{"compound": "NaLiMoO4", "space_group": "Imma", "method": "DFT (r2SCAN)", "density ρ [g/cc]": 3.73, "formation energy with respect to competing phases [meV atom⁻¹]": 30, "crystal binding energy relative to isolated atoms [eV atom⁻¹]": 5.06}
{"compound": "Zr2SeS2", "space_group": "C2/m", "method": "DFT (r2SCAN)", "density ρ [g/cc]": 5.07, "formation energy with respect to competing phases [meV atom⁻¹]": 50, "crystal binding energy relative to isolated atoms [eV atom⁻¹]": 5.69, "electronic density of states at the Fermi level N(E_F) [per eV per atom]": 0.41}
{"compound": "Sr2(BH4)I3", "space_group": "Pm", "method": "LDA, static, by perturbation theory", "powder d_eff in the static limit [pm/V]": 2.17, "static SHG d_max (parallel polarizations) [pm/V]": 3.16}
{"compound": "Pb5Zn8S8", "space_group": "P3m1", "method": "DFT (r2SCAN)", "solar-weighted absorptance of a planar surface [%]": 50, "visible light transmittance of a film 200 nm thick [%]": 0.0, "E_p,mid/E_p,max of the three principal plasma energies": 1, "reflectance at 555 nm [%]": 44, "Q_LSP (−ε′/ε″) at 555 nm": 0.10, "reflectance contrast between polarisations at 555 nm [points]": 10}
{"compound": "Nb3AlB5", "space_group": "P-62m", "system": "wavelength: 633, thickness: 10", "method": "DFT (r2SCAN)", "minimum plasma frequency over polarization directions [eV]": 5.03, "reflectance at 633 nm [%]": 71, "Q_LSP (−ε′/ε″) at 633 nm": 0.87, "CIE L*": 84, "CIE a*": -1, "CIELAB b*": 15}
{"compound": "Pb3TiO6", "space_group": "P4bm", "method": "DFT (PBEsol)", "ion-clamped dielectric constant": 6.50, "frequency of the softest optical mode at the Brillouin-zone center [1/cm]": 38, "top of the phonon spectrum at Γ with the LO–TO correction applied [1/cm]": 830, "mean wavenumber of the polar vibrational modes [1/cm]": 69}
{"compound": "Cs3Au3Sb2", "space_group": "R-3m", "system": "temperature: 600, carriers: holes, doping: 19", "method": "DFT (r2SCAN)", "fraction of hole scattering due to polar phonons in the pure crystal at 600 K [%]": 92, "valence-band deformation potential [eV]": 0.8, "ion-clamped dielectric constant passed to AMSET": 7.3}
{"compound": "CaCu4Ga", "space_group": "P-6m2", "method": "DFT (PBE)", "formation energy per atom [eV atom⁻¹]": -0.21}
{"compound": "ReAlSi", "space_group": "P4/nmm", "method": "r2SCAN+rVV10", "atomic volume [Å³/atom]": 13.4}
{"compound": "Sn2BrCl3", "space_group": "P21/m", "method": "r2SCAN+rVV10", "formation energy per atom [eV atom⁻¹]": -1.12}
{"compound": "RhPd3H4", "space_group": "Pm-3m", "method": "DFT (PBEsol)", "formation energy per atom [eV atom⁻¹]": -0.10}
{"compound": "LaCo3O6", "space_group": "C2/m", "system": "temperature: 300, mass of: La, mass: 21.0", "method": "Boltzmann equation in r2SCAN+U, with La's mass set to 21", "relative coherence contribution to the lattice thermal conductivity at 300 K (BTE, r2SCAN+U, mass of one element modified) [%]": 1, "ratio of four-phonon to total scattering for heat-transporting modes at T = 300 K in an r2SCAN+U BTE calculation with the mass of one atomic species altered [%]": 2, "κ-weighted median phonon MFP at 300 K with mass substitution on one element (Boltzmann transport, r2SCAN with Hubbard U) [nm]": 64.1}